crystal; space group; method; one-shot GW band gap [eV]
indium oxychloride (InOCl); Pmmn; G0W0 from r²SCAN; 4.55